Task: estimate the DFT-r2SCAN result for CaRu2BPb2 in P4/mmm.
Answer: density 9.390 g/cm³, mean distance to the nearest neighbour 2.523 Å, lattice constant a 4.250 Å, lattice constant c 6.535 Å and mean distance from the Pb site to its 5 nearest neighbours 2.808 Å

Task: estimate the DFT-PBEsol result for Sn3In in I-42d.
Answer: formation energy 0.0 eV per atom

Task: estimate the AM05 result for InFe2Hf2 in P4/mbm (in the Ti2Fe2In lattice).
Answer: density of states within about 0.2 eV of the Fermi level 0.883 states/eV per atom, spin polarisation near the Fermi level -24.26 % and largest spin moment on one atom 1.178 μB

Q: What does SG4 give for ilmenite-type ZnSiO3 in R-3?
A: The mean electron effective mass is 0.34 electron masses.

Task: estimate the rSCAN result for Re3S4Se2 in P3m1.
Answer: computed band gap 0.0 eV

Q: What does optB88-vdW give for Bi3CuAg8 in P3m1?
A: The formation energy is 0.2 eV per atom.

Q: What does DFT-r2SCAN give for PdCoFe10 in P-1?
A: The density of states within about 0.4 eV of the Fermi level is 0.484 states/eV per atom, the spin polarisation near the Fermi level is -49.32 % and the largest spin moment on one atom is 2.934 μB.

Task: estimate the DFT-PBEsol result for NiTa7 in I4/mmm (at 4.5 GPa).
Answer: volume 16 Å³ per atom

Task: estimate the PBEsol+SOC result for TiCoF6 in Fm-3m.
Answer: largest spin moment on one atom 2.710 μB and largest orbital moment on one atom, in size 0.301 μB

Q: What does DFT-r2SCAN give for Sn3CuNi2 in R-3c?
A: The bulk modulus is 115 GPa.

Task: estimate the DFT-r2SCAN result for Cu3MoTe4 in P-43m.
Answer: density 6.465 g/cm³, mean distance to the nearest neighbour 2.582 Å, lattice constant a 5.893 Å and mean distance from the Te site to its 4 nearest neighbours 2.587 Å

Q: What does MACE-MPA-0 (machine-learned potential) give for KScS2O8 in C2/m?
A: The formation energy is -2.2 eV per atom.

Task: estimate the BEEF-vdW result for C18H8N4O2 in C2/m (remark: doubtful: it includes the strain energy of another functional's geometry).
Answer: formation energy -0.1 eV per atom

Task: estimate the DFT-HSE06 result for FeRuBa2O6 in Fm-3m (remark: doubtful: it includes the strain energy of another functional's geometry).
Answer: formation energy -2.1 eV per atom

Task: estimate the DFT-PBEsol result for CdNiF6 in R-3 (uniaxial [0001] strain of +2%, laterally clamped) (remark: doubtful).
Answer: hole mass (harmonic mean over directions) 4.274 m_e

Task: estimate the WC+SOC result for Al3NiPd2Zr3 in P-62m (+1% uniaxial deformation along [11-20]).
Answer: density of states within about 0.2 eV of the Fermi level 0.474 states/eV per atom

Q: What does HSE06+D3 give for Ga7InSe5S3 in P3m1?
A: The computed band gap is 1.9 eV.

Q: What does DFT-r2SCAN give for HfAl2BaO6 in P4/mmm?
A: The hole mass (harmonic mean over directions) is 2.015 m_e.

Q: What does DFT-PBEsol give for GaV3O8 in Cm (AFM, alternating (010) planes)?
A: The density of states within about 0.4 eV of the Fermi level is 0.313 states/eV per atom, the largest spin moment on one atom is 0.874 μB and the energy relative to the ferromagnetic start is 6.37 meV per V atom.

Task: estimate the DFT-r2SCAN result for Pt3Mn in P4/mmm.
Answer: net magnetic moment 0.0 μB per atom
Experimentally, Pt3Mn (Cu3Au type, Pm-3m) has a saturation moment per atom of 1.03 μB (77 K).

Q: What does DFT-PBEsol give for YBa5C6 in C2/m (at 1 GPa)?
A: The lattice constant a is 6.724 Å, the lattice constant b is 11.97 Å, the lattice constant c is 6.942 Å, the density is 5.393 g/cm³, the mean distance to the nearest neighbour is 2.567 Å and the shortest distance from Ba to its first shell of neighbours is 2.755 Å.

Task: estimate the DFT-PBEsol result for Zn2La3N3P2 in I4/mmm.
Answer: computed band gap 0.0 eV

Q: What does DFT-PBEsol give for MoHf2SiC4 in P3m1 (P3m1 site ordering, fraction of unlike pairs = 10%)?
A: The formation energy is 0.1 eV per atom.

Q: What does PET-MAD-S 1.6 (machine-learned potential) give for Bi2RaO6 in P-31m?
A: The shear modulus (Hill average) is 38.03 GPa, the Young's modulus (Hill average) is 96.40 GPa, the elastic constant C11 is 158.0 GPa, the elastic constant C12 is 74.84 GPa, the elastic constant C13 is 36.01 GPa and the elastic constant C33 is 74.76 GPa.

Task: estimate the HSE06+BSE result for SnMgSSe in P6_3mc (in the CdSnSSe lattice).
Answer: median energy of the optical transitions 4.173 eV

Task: estimate the MACE-MPA-0 (machine-learned potential) result for Hf5Rh in C2/m.
Answer: lowest optical phonon at the zone centre (negative if imaginary) 55.50 cm⁻¹

Q: What does LAK give for SrAl2ZrO6 in R32 (on the lattice of BaAl2ZrO6) (remark: doubtful)?
A: The hole mass (harmonic mean over directions) is 1.700 m_e.

Task: estimate the DFT-PBEsol result for Pt5W in P4/mmm.
Answer: volume 15 Å³ per atom

Task: estimate the rev-vdW-DF2 result for Ga7PAs6 in R3m (in the Al7PAs6 lattice).
Answer: computed band gap 0.4 eV

Task: estimate the DFT-PBEsol result for Fe3B in Pnma (-1% (010) biaxial strain).
Answer: density of states within about 0.4 eV of the Fermi level 1.020 states/eV per atom, spin polarisation near the Fermi level 11.60 %, largest spin moment on one atom 2.023 μB, energy relative to the unstrained cell 2.041 meV/atom and mean in-plane stress, positive in tension -3.687 GPa

Task: estimate the BEEF-vdW result for Hf in Im-3m.
Answer: density of states within about 0.2 eV of the Fermi level 1.933 states/eV per atom and mean Fermi velocity 3.847 10⁵ m/s

Task: estimate the DFT-r2SCAN result for ordered Hf0.25Ti0.75Se2 in C2/m.
Answer: lattice constant a 11.59 Å, lattice constant b 7.267 Å, lattice constant c 6.473 Å, density 5.811 g/cm³, mean distance to the nearest neighbour 2.523 Å and β of the conventional cell 90.11 °